Simulation summary

r²SCAN ΔSCF on HSE06 geometries gives an O atom (bonded to 3 Al at 1.78 to 1.93 Å; 4.3 Å from the defect's centre; 5.1 Å into the amorphous Al2O3 from the other interface) at an O vacancy (charge +2; 4.2 Å into the amorphous Al2O3 from the interface) in a stack of amorphous Al2O3 capped with amorphous HfO2 (remark: atoms' shifts narrowly missed their lab check; one small model of the interface; includes a wider rearrangement of the stack) an O 1s BE shift (reference: mean peak position inside the amorphous Al2O3, defect absent) of 0.93 eV.
PBEsol ΔSCF on HSE06 geometries gives an O atom (bonded to 2 Al at 1.77 to 1.79 Å and 1 In at 2.09 Å; bonded to the added In; 0.1 Å into the amorphous Al2O3 from the interface) at In on Al's site (charge 0; 0.9 Å into the amorphous Al2O3 from the interface) in a stack of amorphous InGaZn4O7 capped with amorphous Al2O3 (remark: atoms' shifts narrowly missed their lab check; one small model of the interface) an O 1s BE shift (reference: mean peak position inside the amorphous Al2O3, defect absent) of 0.57 eV, a ΔE_init(O 1s) relative to the mean binding energy inside defect-free a-Al2O3 of 0.95 eV and an O 1s final-state shift, referenced to the mean peak position in the interior of the pristine amorphous Al2O3 of -0.38 eV.
r²SCAN ΔSCF gives a Ga–B defect pair (GaMg–BMg) in MgO (charge 0, atom: O with 1 B at 1.38 Å and 3 Mg at 2.02 to 2.25 Å, 1.4 Å from the defect) (remark: such values missed their lab check) an O 1s binding energy shift with respect to the pristine bulk of 1.01 eV, an initial-state term of ΔE_B(O 1s) (defective minus perfect crystal) of 1.17 eV and a final-state relaxation contribution to the O 1s BE shift from the perfect-lattice value of -0.16 eV.
HSE06 ΔSCF on r²SCAN+rVV10 geometries predicts that an O atom (in C2H7O3Si; bonded to H and O; accepting an H bond from O, donating an H bond to O) of the adsorbed product of the step O-SiHMe2* + O3 → O-SiMe2(OOOH)* (earlier: SiH2Me2 binds at O-H and loses H as H2) on α-cristobalite SiO2(101) with 4.9 single silanols per nm² (coverage 0.61 per nm²) (remark: not checked against measurements; the product may have lower forms; less sure, as electrons probably drifted into a level that the hole pulls down) has an O 1s core-level shift with respect to O bound to another O in gaseous O3 of -2.29 eV.
HSE06 ΔSCF on r²SCAN geometries gives a Sc–Sc defect pair (ScHf–ScHf) in monoclinic HfO2 (charge 0, atom: O with 1 O at 1.49 Å, 1 Sc at 2.10 Å and 1 Hf at 2.23 Å, 2.1 Å from the defect) (remark: such values missed their lab check) an O 1s binding energy shift with respect to the corresponding site in the pristine bulk of 2.64 eV and an O 1s core-level binding energy shift relative to the average over O sites in the perfect crystal of 2.38 eV.
r²SCAN ΔSCF on r²SCAN+rVV10 geometries gives an O atom (in a molecule with no bond to the surface; bonded to H and O; donating an H bond to N; one of 2 alike) of intact adsorbed H2O2 on β-Si3N4(0001) slab terminated by 6.0 NH2 and 6.0 NH per square nanometer of surface (adsorbate coverage of 0.67 per nm²) (remark: not checked against measurements; less sure, as electrons probably drifted into a level that the hole pulls down) an O 1s core-level shift with respect to O bound to H and another O in gaseous H2O2 of -4.14 eV and a screening part of the O 1s BE shift vs. the O with H and O neighbors in gaseous H2O2 of -2.21 eV.
LAK ΔSCF on r²SCAN geometries predicts that an O atom (bonded to 2 Ti at 1.92 to 2.11 Å and 1 Hf at 2.07 Å; 2.9 Å from the defect's centre; 1.8 Å into the monoclinic HfO2(010) from the electrode's outer plane) at N on O's site (1.5 Å into the monoclinic HfO2(010) from the electrode's outer plane) in a stack of (010)-oriented monoclinic HfO2 between two (001)-oriented TiN electrodes with O added at an areal density of 7.5 nm⁻² (remark: atoms' shifts narrowly missed their lab check; one small model of the interface; includes a wider rearrangement of the stack) has an O 1s chemical shift relative to the same atom in the absence of the defect of -0.71 eV.
HSE06 ΔSCF gives an O atom (bonded to 1 Si at 1.69 Å and 2 Al at 1.85 to 1.94 Å; 4.7 Å from the defect's centre; 0.8 Å into the amorphous Al2O3 from the interface) at an O vacancy (charge +1; spin moment 1 μB; 2.6 Å into the amorphous Al2O3 from the interface) in a stack of amorphous Al2O3 on amorphous SiO2 (remark: atoms' shifts narrowly missed their lab check; one small model of the interface; the mean of any spin-split line) an O 1s chemical shift relative to the same atom in the absence of the defect of 2.29 eV.
LAK ΔSCF on r²SCAN geometries gives an O atom (neighbours Ga at 1.90 Å (which has 4 O), In at 2.05 Å (5 O), In at 2.16 Å (5 O); 2.36 Å from the defect) at interstitial H (charge -1; as H on metal; nearest metals Ga at 1.7 Å, In at 1.9 Å, Ga at 2.9 Å, Ga at 3.0 Å and In at 3.5 Å) in amorphous In-Ga-O with In:Ga = 1:1 (remark: not checked against measurements; a learned potential made the glass; usually not the lowest form at this charge; without the cell's charged background, about 0.2 eV higher per unit of positive charge) an O 1s chemical shift in binding energy, referenced to the average of all O sites in the defect-free film of -0.62 eV.
HSE06 ΔSCF gives an O atom (bonded to 3 Hf at 2.10 to 2.14 Å; 5.7 Å into the amorphous HfO2 from the interface) in a stack of amorphous InGaZnO4 capped with amorphous HfO2 (remark: atoms' shifts narrowly missed their lab check; one small model of the interface) a core-level shift (CLS) of O 1s from its mean binding energy at interior sites of the amorphous HfO2 of -0.01 eV.
HSE06 ΔSCF on r²SCAN geometries predicts that an O atom (neighbours Ga at 1.87 Å (which has 4 O), Ga at 1.88 Å (4 O), In at 2.09 Å (4 O); 3.1 Å from the defect) at an O vacancy holding one H (charge +1; as H on metal; the missing O was bonded to 2 In and 2 Ga; nearest metals Ga at 1.9 Å, Ga at 2.4 Å, In at 2.4 Å, In at 2.8 Å and In at 3.4 Å) in amorphous oxide with a metal composition of In:Ga:Zn = 2:3:1 (remark: not checked against measurements; a learned potential made the glass; without the cell's charged background, about 0.2 eV higher per unit of positive charge) has an O 1s chemical shift in binding energy, referenced to the average of all O sites in the defect-free film of 0.47 eV.
r²SCAN ΔSCF on r²SCAN+rVV10 geometries predicts that an O atom (in HO2; bonded to O, and to S of the surface) of reacted O3 (split into HO2 (with H from the slab, on S) and HOS (with SH from the slab, on Zn)) on zinc-blende ZnS(110) with a monolayer of H2S (one per top-layer Zn) that is one-third dissociated to SH and H (adsorbate coverage of 0.82 per nm²) (remark: not checked against measurements; the surface is metastable, as it has a lower form; other products may be lower; less sure, as electrons probably drifted into a level that the hole pulls down) has an O 1s core-level shift with respect to O bound to another O in gaseous O3 of -2.31 eV and a final-state relaxation contribution to the O 1s chemical shift referenced to O bonded to O in the free O3 molecule of -2.51 eV.
r²SCAN ΔSCF on HSE06 geometries gives an O atom (bonded to 4 Ga at 1.97 to 2.14 Å; 0.2 Å from the defect's centre; 1.6 Å into the GaN from the interface at the Ga face (0001) of GaN) at an N vacancy (charge +3; 1.5 Å into the GaN from the interface at the Ga face (0001) of GaN) in a stack of Al2O3 on (0001)-oriented GaN (remark: atoms' shifts narrowly missed their lab check; one small model of the interface; the glass has partly ordered; includes a wider rearrangement of the stack; atoms move off their sites) an O 1s chemical shift relative to the same atom in the absence of the defect of 1.15 eV.
HSE06 ΔSCF gives an O atom (bonded to 2 Si at 1.65 to 1.66 Å with an angle of 140°; 2.6 Å from the defect's centre; 2.9 Å into the amorphous SiO2 from the Si/SiO2 interface at the channel's upper face) at an O vacancy (charge 0; 2.2 Å into the amorphous SiO2 from the Si/SiO2 interface at the channel's upper face) in a stack of ZrO2/SiO2 on a (001)-oriented silicon substrate (remark: atoms' shifts narrowly missed their lab check; one small model of the interface) an O 1s core-electron binding energy (CEBE) minus its mean inside the amorphous SiO2 on the channel's top face without the defect of -0.36 eV.
LAK ΔSCF on r²SCAN geometries gives an O atom (neighbours Ga at 1.87 Å (which has 4 O), Ga at 1.87 Å (4 O), Ga at 1.88 Å (5 O); 3.82 Å from the defect) at an O vacancy holding one H (charge +1; as H on metal; the missing O was bonded to 1 In and 2 Ga; nearest metals Ga at 2.0 Å, In at 2.1 Å, Ga at 2.2 Å, Ga at 3.1 Å and In at 3.6 Å) in amorphous oxide with a metal composition of In:Ga:Zn = 1:4:1 (remark: not checked against measurements; a learned potential made the glass; without the cell's charged background, about 0.2 eV higher per unit of positive charge) an O 1s chemical shift in binding energy, referenced to the average of all O sites in the defect-free film of 0.49 eV.
PBEsol ΔSCF on HSE06 geometries gives an O atom (bonded to 1 Si at 1.59 Å and 1 Ga at 1.79 Å with an angle of 129°; 3.7 Å from the defect's centre; 0.9 Å into the amorphous SiO2 from the interface at the Ga face (0001) of GaN) at an N vacancy with added F (charge 0; 0.2 Å into the GaN from the interface at the Ga face (0001) of GaN) in a stack of SiO2 on polar GaN surfaces (remark: atoms' shifts narrowly missed their lab check; one small model of the interface) an O 1s chemical shift relative to the same atom in the absence of the defect of -0.76 eV, an initial-state part of the defect-induced O 1s BE shift (same atom, with vs. without the defect) of -1.14 eV and a core-hole screening contribution to the O 1s shift with respect to the same atom in the absence of the defect of 0.38 eV.
HSE06 ΔSCF on r²SCAN+rVV10 geometries predicts that an O atom (bonded to C, and to Ga of the surface) of intact adsorbed hexafluoroacetylacetone (enol) on bare GaN(10-10) surface (adsorbate coverage of 1.01 per nm²) (remark: not checked against measurements; at best metastable, as a reacted form is lower) has a core-level O 1s binding-energy shift relative to O bonded to C in gaseous Hhfac of -1.79 eV.
LAK ΔSCF on r²SCAN geometries gives an O atom (of a hydroxyl; neighbours In at 2.20 Å (which has 5 O), Zn at 2.26 Å (5 O), In at 2.40 Å (6 O); H at 1.005 Å; 1.0 Å from the defect) at interstitial H (charge +1; as a hydroxyl; nearest metals In at 2.5 Å, In at 2.6 Å, Ga at 2.6 Å, Zn at 2.7 Å and In at 2.7 Å) in amorphous In-Ga-Zn oxide (In:Ga:Zn = 2:1:3) (remark: a learned potential made the glass; without the cell's charged background, about 0.2 eV higher per unit of positive charge) an O 1s chemical shift in binding energy, referenced to the average of all O sites in the defect-free film of 1.46 eV.
r²SCAN ΔSCF gives Ca on La's site in rhombohedral LaAlO3 (space group R-3c) (charge -1, atom: O with 2 Al at 1.89 Å, 1 Ca at 2.50 Å and 3 La at 2.65 to 2.86 Å, 2.5 Å from the defect) (remark: such values missed their lab check) an O 1s binding energy shift with respect to the pristine bulk of -0.21 eV, an initial-state term of ΔE_B(O 1s) (defective minus perfect crystal) of -0.30 eV and a final-state relaxation contribution to the O 1s BE shift from the perfect-lattice value of 0.09 eV.
r²SCAN ΔSCF predicts that an O–Zr defect pair (O_{i}–Zr_{La}) in A-type La2O3 (charge +1, on the O site with 6 La at 2.73 Å, atom: O with 1 O at 1.47 Å, 1 Zr at 2.27 Å and 3 La at 2.50 to 3.11 Å, part of the defect) (remark: such values missed their lab check) has an O 1s core-level binding energy shift relative to the average over O sites in the perfect crystal of 2.97 eV, an initial-state O 1s binding-energy shift with respect to the O site average in the pristine crystal of 2.58 eV and a final-state contribution to the O 1s core-level shift relative to the average over O sites in the perfect crystal of 0.39 eV.
HSE06 ΔSCF on r²SCAN geometries gives an O atom (neighbours Zn at 1.93 Å (which has 4 O), Zn at 2.03 Å (3 O), Zn at 2.03 Å (4 O), Zn at 2.08 Å (5 O); 3.26 Å from the defect) at an O vacancy holding one H (charge -1; as H on metal; the missing O was bonded to 1 In, 1 Ga and 2 Zn; nearest metals Zn at 1.6 Å, Zn at 1.8 Å, Ga at 2.2 Å, In at 2.3 Å and Zn at 2.6 Å) in amorphous oxide with a metal composition of In:Ga:Zn = 1:3:6 (remark: not checked against measurements; a learned potential made the glass; it may ionize in a larger cell; metals trap two of the electrons, and in HSE06 such forms are almost never as stable as charge +1; without the cell's charged background, about 0.2 eV higher per unit of positive charge) an O 1s chemical shift in binding energy, referenced to the average of all O sites in the defect-free film of -0.80 eV.
LAK ΔSCF on r²SCAN geometries gives an O atom (of a hydroxyl; neighbours Ga at 2.18 Å (which has 6 O), In at 2.22 Å (5 O), In at 2.45 Å (6 O); H at 0.967 Å; 0.97 Å from the defect) at an O vacancy holding two H (charge +2; as one H on metal and a hydroxyl; the missing O was bonded to 2 In and 1 Ga; nearest metals Ga at 1.9 Å, In at 2.2 Å, In at 2.2 Å, In at 3.4 Å and In at 3.7 Å) in amorphous In-Ga-O with In:Ga = 2:1 (remark: a learned potential made the glass; without the cell's charged background, about 0.2 eV higher per unit of positive charge) an O 1s chemical shift in binding energy, referenced to the average of all O sites in the defect-free film of 1.94 eV.
HSE06 ΔSCF on r²SCAN+rVV10 geometries predicts that an O atom (bonded to C, and to Zn of the surface; O-C 1.30 Å, O-surface Zn 2.07 Å) of intact adsorbed Mo(CO)6 on hydroxylated wurtzite ZnO(0001) (5.6 bridging OH/nm²) (adsorbate coverage of 0.92 per nm²) (remark: not checked against measurements; the slab has an unscreened polarization field; a bond of the surface opens) has a shift in O 1s binding energy from O bonded to C in gaseous hexacarbonylmolybdenum of -5.95 eV.
HSE06 ΔSCF on r²SCAN geometries gives an O atom (neighbours Zn at 1.96 Å (which has 4 O), In at 2.09 Å (4 O), In at 2.15 Å (5 O), Zn at 2.26 Å (4 O); 3.34 Å from the defect) at an O vacancy holding two H (charge 0; as two H on metals; the missing O was bonded to 1 In, 1 Ga and 1 Zn; nearest metals Ga at 1.7 Å, Zn at 2.0 Å, In at 2.6 Å, Zn at 3.0 Å and In at 3.6 Å) in amorphous InGaZnO4 of low density (5.24 g/cm³) (remark: not checked against measurements; a learned potential made the glass; includes a lasting rearrangement of the glass) an O 1s chemical shift in binding energy, referenced to the average of all O sites in the defect-free film of 0.38 eV.